At the r²SCAN+rVV10 level, a freestanding sheet of Br4Nb2S3Se in Cm, #8 (1-layer) shows an electron affinity of 4.18 eV.
At the PBE+D3(BJ) level, a freestanding sheet of Pt2Se3Te in P3m1, #156 (3L) (remark: doubtful) shows a work function Φ of 5.12 eV.
At the rev-vdW-DF2 level, a (010)-oriented film of CoCuSi2 (slab thickness of about 11 Å, indexed in the ordered cell, Cu atoms nearest the surface replaced with Au) shows a work function Φ of 4.52 eV.
According to PBE+D3(BJ), Sc2SbAsSe4Te2 in Pm has a hole effective mass (harmonic mean over directions) of 0.191 m0 and a ΔE_mix vs. R3m ScSbSe2Te and R3m ScAsSe2Te of 1.325 meV/atom.
According to DFT (PBEsol), the (11-20) face of AlBSb2 in R3m, #160 (4.0 Å thick film) has an electron affinity of 4.13 eV.
According to DFT (PBEsol), Cl6CsRbSn in F-43m, #216 has a calculated density of 3.408 g cm⁻³, a nearest-neighbor distance averaged over all atoms of 2.712 Å, an a of 10.23 Å, an average distance between Rb and its 12 nearest neighbours of 3.620 Å and an average distance between Cs and its 12 nearest neighbours of 3.620 Å.
According to DFT (PBE), neutral hydrogen in an interstitial position in C2LiNa in C2, #5 (cell size N_atoms = 24) has a cell spin magnetic moment of 1 μ_B and a largest local spin magnetic moment μ_spin of 0.216 μ_B.
At the PET-OMAD-S (machine-learned potential) level, HfTi2N3 in I4/mmm (remark: without LO-TO splitting) shows a highest phonon wavenumber at q = 0 (without LO–TO splitting) of 599 cm⁻¹.
According to SevenNet-l3i5 (machine-learned potential), SiGe3 in P-4m2 has a volume per atom of 22.8 A^3/atom.
At the DFT (PBEsol) level, neutral interstitial oxygen in F2Fe2O8STe in C2, #5 (cell size N_atoms = 28) shows a cell spin magnetic moment of 0.000 μ_B and a largest local spin magnetic moment μ_spin of 3.696 μ_B.
At the DFT (PBEsol) level, the (110) face of Ga2N5Sc3 in I4/mmm, #139 (4.4 Å thick film) shows an ionisation energy of 3.87 eV.
According to DFT (PBEsol), Al3GaNi4 in P4/mmm, #123 has an a of 5.711 Å and a c-axis length of 2.883 Å.
At the WC level, the (010) face of AsGa5P4 in Cm, #8 (5.9 Å thick film) (remark: doubtful: it includes the strain energy of another functional's geometry) shows a surface energy σ of 0.86 J/m^2.
According to RPBE, the (110) surface of VPtSi in F-43m (8.2 Å film) has a near-Fermi-level density of states (DOS, window half-width ≈ 0.2 eV) of 0.704 states/eV per atom, a degree of spin polarisation around EF of 36.52 % and a largest local spin magnetic moment μ_spin of 2.234 μ_B.
At the DFT (PBEsol) level, a neutral Te-on-Se antisite in a sheet of Sb2SeTe2 (35-atom cell, from the pure elements) shows an energy of formation of 0.20 eV.
At the r²SCAN+D3(BJ) level, a freestanding sheet of S3SeSn2 in C2/m, #12 (1-layer) shows an electron affinity of 5.22 eV.